Calculated properties

compound	space group	theory	result
monoclinic Zn₂Cu₃O₅	P2	r2SCAN	maximum local magnetic moment 0.60 Bohr magnetons; magnetisation μ0M 0.03 T; energy change from FM to the most stable non-FM ordering -54 meV per magnetic atom
trigonal YCa₂P	P3m1	r2SCAN	formation enthalpy -0.87 eV/atom